Within PBEsol, sphalerite-type cadmium(II) selenide is found to have a cell parameter a of 6.090 Å, a D_calc of 5.629 g/cm³ and an average nearest-neighbor distance ⟨d_NN⟩ of 2.637 Å. In experiments on it, a = 6.05 Å (cubic, 300 K) and the density is 5.66 g/cm³ (zinc blende).